We ran GGA-PBE on a neutral tungsten-site vacancy (V_W) (site 3 of 3) in W2S3Te (Imm2) (supercell size: 24 atoms, reference: pure elements) (remark: doubtful: it includes the strain energy of another functional's geometry) and found that its formation energy is 5.80 eV. We ran PET-MAD-S 1.6 (machine-learned potential) on neutral antisite arsenic on the zinc sublattice (As_Zn) in SnZnAs2 (R3m) (supercell size: 28 atoms, reference: pure elements) and found that its formation energy is 1.92 eV. We ran r2SCAN+SOC on a neutral antimony-site vacancy (V_Sb) (site 1 of 2) in AlAuSb4O12 (P2/m) (supercell size: 36 atoms, reference: pure elements) (remark: doubtful: it includes the strain energy of another functional's geometry) and found that its formation energy is 5.43 eV. When neutral antisite cadmium on the tellurium sublattice (Cd_Te) in CdTe (P3m1) (36-atom cell, Cd-rich growth conditions) is calculated with PET-OMat-S (machine-learned potential), the formation energy is 1.78 eV. When a neutral arsenic-site vacancy (V_As) in AsSbSe3 (Pnma) (supercell size: 40 atoms, reference: pure elements) is calculated with DFT-LDA (remark: doubtful: it includes the strain energy of another functional's geometry), the formation energy is 2.40 eV. We ran MACE-MPA-0 (machine-learned potential) on a neutral Si interstitial in ThPt2Si2 (P4/nmm) (30-atom cell, from the pure elements) and found that its formation energy is 2.90 eV. We ran PET-OMAD-S (machine-learned potential) on a neutral lithium-site vacancy (V_Li) in Au2Li (P-3m1) (biaxial ε∥ = +1.2% in (0001) ({111} in cubic indices), 27 atoms/cell, Li-rich chemical potentials) and found that its formation energy is 1.21 eV. When a neutral selenium-site vacancy (V_Se) in CuSe2 (Pa-3) (24-atom cell, Se-rich growth conditions) is calculated with GGA-PBE (remark: doubtful: it includes the strain energy of another functional's geometry), the formation energy is 0.51 eV.